Simulation summary

MS1 predicts that C4H5NO3 (space group P212121) (at 1 GPa) (remark: doubtful) has a directionally averaged hole effective mass (harmonic mean) of 6.591 m0.